Simulation summary

According to DFT (r2SCAN), Cd2KIO6 in R3 has a formation enthalpy of -1.05 eV atom⁻¹. In experiments on BaI2 (PbCl2 type, Pnma), the formation enthalpy is -144 kcal/mol (298 K). At the HSE06+D3 level, BaI2 in P-62m shows a formation enthalpy of -2.10 eV atom⁻¹. In the lab, Mn3C (Pnma) shows a formation enthalpy of -3.6 kcal/mol, or -0.039 eV/atom (298 K). According to DFT (r2SCAN), trimanganese carbide in Pnma has a formation enthalpy of 0.02 eV atom⁻¹. At the DFT-PBE level, In5IrLu in P4/mmm shows a formation enthalpy of -0.29 eV atom⁻¹. At the r²SCAN+rVV10 level, CuBa2NS in I4mm shows a formation enthalpy of -1.10 eV atom⁻¹. According to DFT-PBE, FeMgY2O6 in P21/c has a formation enthalpy of -2.70 eV atom⁻¹. According to DFT (r2SCAN), Pb13In2Nb2S3 in P-6m2 has a formation enthalpy of -0.30 eV atom⁻¹. According to DFT (r2SCAN), CuNiTi4 in P4/mmm has a formation enthalpy of -0.20 eV atom⁻¹. Measurements on SbSeI (Pnma) find a formation enthalpy of -22.3 kcal/mol (vapour pressure measurement). According to DFT (r2SCAN), antimony selenoiodide in F-43m has a formation enthalpy of -0.34 eV atom⁻¹. According to DFT (r2SCAN), K3SbO4 in P2/c has a formation enthalpy of -1.70 eV atom⁻¹. At the DFT (r2SCAN) level, Ba2Mn2ZnAs2O2 in I4/mmm shows a formation enthalpy of -1.55 eV atom⁻¹. According to DFT-PBE, GaPtIrMg in F-43m has a formation enthalpy of -0.56 eV atom⁻¹. According to DFT-PBEsol, ZnMnSe2 in P-4m2 has a formation enthalpy of -0.46 eV atom⁻¹. According to HSEsol, Tl2ZrBr6 in Fm-3m has a formation enthalpy of -1.30 eV atom⁻¹. When USi (Pnma) is measured, the formation enthalpy is -80.3 kJ/mol (orthorhombic). At the DFT (r2SCAN) level, uranium monosilicide in Pnma shows a formation enthalpy of -0.39 eV atom⁻¹. At the r²SCAN+rVV10 level, Fe2CuNaO4 in P21 shows a formation enthalpy of -1.46 eV atom⁻¹. According to DFT (r2SCAN), FeMnHf in Imma has a formation enthalpy of -0.16 eV atom⁻¹. According to hybrid DFT (HSE06), CuY2LiSe4 in Pm has a formation enthalpy of -1.67 eV atom⁻¹. At the PBE+U level, CsFeO2 in Cc shows a formation enthalpy of -1.75 eV atom⁻¹. At the DFT (r2SCAN) level, SrPt4B4 in I4/m shows a formation enthalpy of -0.47 eV atom⁻¹. According to r²SCAN+rVV10, NbCuCs2Se4 in Fddd has a formation enthalpy of -1.16 eV atom⁻¹. At the optB86b-vdW level, PdTe2Cl6 in P-1 shows a formation enthalpy of -0.66 eV atom⁻¹. At the DFT (r2SCAN) level, (CH4O)(Cl2) in P21 shows a formation enthalpy of -0.39 eV atom⁻¹. According to DFT-PBE, Lu3O6B in P21/m has a formation enthalpy of -3.24 eV atom⁻¹.